DFT results

Task: estimate the r2SCAN+rVV10 result for PbGe2O6 (space group P-31m).
Answer: B_0 196 GPa

Q: What does r2SCAN+U give for Li₆Mg₇Ni₁₂Ta₂O₂₇ (space group P3̄m1)?
A: The B_0 is 165 GPa.